With r2SCAN+rVV10, we obtain for the reaction Si-C + H2 → Si-H + H-C of one molecule with one Si-C bond in hydrogenated amorphous silicon carbonitride (SiCN:H) with 39% H (modelled as Si36N22C28H54) (at one 1.95 Å bond picked for a low transition state, with the attacked Si bonded to 2 N and 2 C, and the leaving C to 1 H and 3 Si at angles of 85°, 108° and 122° to the bond, with the molecule beside it, before it reacts) (remark: the glass is a bond-switching model) a r(Si_attacked–C_leaving) of 1.95 Å, a Si–H distance (attacked atom to the molecule's attacking atom) of 3.91 Å, a distance between the molecule's attacking and transferred hydrogen atoms of 0.75 Å and a r(leaving C···transferred H) of 3.66 Å.
With r2SCAN+rVV10, we obtain for the reaction Si-C + H2O → Si-OH + H-C of one molecule with one Si-C bond in amorphous Si-O-C network in which 9% of the atoms are C and none are H (model stoichiometry Si₄₂C₁₀O₆₄) (at one 1.89 Å bond picked as typical, with the attacked Si bonded to 3 O and 1 C, and the leaving C to 4 Si at angles of 107°, 114° and 117° to the bond, with the molecule beside it, before it reacts) (remark: the glass is a bond-switching model) a r(Si_attacked–C_leaving) of 1.90 Å, a distance between the attacked Si and the O of the molecule of 2.80 Å, an O(molecule)–H(transferred) distance of 0.96 Å and a r(leaving C···transferred H) of 3.44 Å.
Calculations on the reaction Si-CH3 + NH3 → Si-NH2 + CH4 of one molecule with one Si-CH3 bond in Si₄₀C₄₄H₆₀ model of a-SiC:H at 42 at% H (at one 1.85 Å bond picked for a low transition state, with the attacked Si bonded to 4 C, and the leaving C to 3 H and 1 Si at angles of 105°, 111° and 116° to the bond, with the molecule beside it, before it reacts) with r2SCAN+rVV10 (remark: the glass is a bond-switching model) yield a r(Si_attacked–C_leaving) of 1.86 Å, a distance between the attacked Si and the N of the molecule of 5.96 Å, a N(molecule)–H(transferred) distance of 1.02 Å and a r(leaving C···transferred H) of 3.49 Å.
Calculations on the reaction Si-C + H2O → Si-OH + H-C of one molecule with one Si-C bond in amorphous SiOCN with 11% H (modelled as Si40O40N18C10H14) (at one 1.88 Å bond picked as typical, with the attacked Si bonded to 2 O, 1 N and 1 C, and the leaving C to 2 H and 2 Si at angles of 106°, 106° and 129° to the bond, in the product) with r2SCAN+rVV10 (remark: the glass is a bond-switching model) yield a r(Si_attacked–C_leaving) of 2.80 Å, a distance between the attacked Si and the O of the molecule of 1.64 Å, an O(molecule)–H(transferred) distance of 2.01 Å and a r(leaving C···transferred H) of 1.08 Å.
Calculations on the reaction Si-C + HF → Si-F + H-C of one molecule with one Si-C bond in Si₂₈B₂₄N₅₄C₈H₁₀ model of amorphous SiBCN with 8 at.% hydrogen (at one 1.98 Å bond picked for a low transition state, with the attacked Si bonded to 3 N and 1 C, and the leaving C to 1 B and 3 Si at angles of 97°, 102° and 136° to the bond, in the product) with r2SCAN+rVV10 (remark: the glass is a bond-switching model; other bonds change too; the molecule splits at another bond first) yield a r(Si_attacked–C_leaving) of 2.80 Å, a distance between the attacked Si and the F of the molecule of 1.77 Å, a F(molecule)–H(transferred) distance of 1.87 Å and a r(leaving C···transferred H) of 1.09 Å.
With r2SCAN+rVV10, we obtain for the reaction Si-C + NH3 → Si-NH2 + H-C of one molecule with one Si-C bond in organosilicate glass (SiCOH) with CH2 as a quarter of its bridges (modelled as Si32C16O48H32) (at one 1.85 Å bond picked as typical, with the attacked Si bonded to 2 O and 2 C, and the leaving C to 2 H and 2 Si at angles of 110°, 110° and 111° to the bond, with the molecule beside it, before it reacts) (remark: the glass is a bond-switching model) a r(Si_attacked–C_leaving) of 1.85 Å, a distance between the attacked Si and the N of the molecule of 4.28 Å, a N(molecule)–H(transferred) distance of 1.02 Å and a r(leaving C···transferred H) of 3.58 Å.
With r2SCAN+rVV10, we obtain for the reaction Si-CH3 + H2O → Si-OH + CH4 of one molecule with one Si-CH3 bond in organosilicate glass (SiCOH) with CH3/Si = 2/3 (Si₂₇C₁₈O₄₅H₅₄ model) (at one 1.84 Å bond picked for a low product, with the attacked Si bonded to 3 O and 1 C, and the leaving C to 3 H and 1 Si at angles of 107°, 112° and 113° to the bond, with the molecule beside it, before it reacts) (remark: the glass is a bond-switching model) a r(Si_attacked–C_leaving) of 1.84 Å, a distance between the attacked Si and the O of the molecule of 3.54 Å, an O(molecule)–H(transferred) distance of 0.97 Å and a r(leaving C···transferred H) of 3.06 Å.
With r2SCAN+rVV10, we obtain for the reaction Si-CH3 + HF → Si-F + CH4 of one molecule with one Si-CH3 bond in methyl-terminated OSG (SiCOH) with Me/Si ≈ 0.33 (Si₃₀C₁₀O₅₅H₃₀ cell) (at one 1.84 Å bond picked for a low transition state, with the attacked Si bonded to 3 O and 1 C, and the leaving C to 3 H and 1 Si at angles of 110°, 111° and 112° to the bond, with the molecule beside it, before it reacts) (remark: the glass is a bond-switching model) a r(Si_attacked–C_leaving) of 1.83 Å, a distance between the attacked Si and the F of the molecule of 3.40 Å, a F(molecule)–H(transferred) distance of 0.95 Å and a r(leaving C···transferred H) of 3.26 Å.
With r2SCAN+rVV10, we obtain for the reaction Si-CH3 + HCl → Si-Cl + CH4 of one molecule with one Si-CH3 bond in methylated silica glass (SiCOH) with equal numbers of methyl groups and Si atoms (simulation cell Si₂₂C₂₂O₃₃H₆₆) (at one 1.84 Å bond picked as typical, with the attacked Si bonded to 3 O and 1 C, and the leaving C to 3 H and 1 Si at angles of 109°, 112° and 112° to the bond, with the molecule beside it, before it reacts) (remark: the glass is a bond-switching model) a r(Si_attacked–C_leaving) of 1.84 Å, a distance between the attacked Si and the Cl of the molecule of 5.96 Å, a Cl(molecule)–H(transferred) distance of 1.31 Å and a r(leaving C···transferred H) of 5.32 Å.
Calculations on the reaction Si-C + NH3 → Si-NH2 + H-C of one molecule with one Si-C bond in non-crystalline SiCN hydrogenated to 21 at.% H (cell formula Si₄₆N₃₂C₂₆H₂₈) (at one 1.9 Å bond picked as typical, with the attacked Si bonded to 2 N and 2 C, and the leaving C to 2 H and 2 Si at angles of 107°, 110° and 112° to the bond, in the product) with r2SCAN+rVV10 (remark: the glass is a bond-switching model) yield a r(Si_attacked–C_leaving) of 3.41 Å, a distance between the attacked Si and the N of the molecule of 1.69 Å, a N(molecule)–H(transferred) distance of 2.04 Å and a r(leaving C···transferred H) of 1.07 Å.